First-principles data

r2SCAN+rVV10 predicts that polar orthorhombic (Pca21) ZrO2 with Nd on 6.25% of the cation sites and compensating vacancies on 1.56% of the O sites ((111) thin film under +2% epitaxial strain, equal biaxial, one Zr30Nd2O63 SQS supercell, single-domain, Cartesian 1 along the longest lattice vector of the polar cell, 3 along +P with fluorite as the zero of polarization) (remark: not checked against measurements) has a piezoelectric constant e33 of -1.83 C/m², a piezoelectric constant e31 of -2.69 C/m², a piezoelectric constant e32 of -2.50 C/m², a piezoelectric constant e15 of -0.38 C/m² and a piezoelectric constant e24 of 0.73 C/m².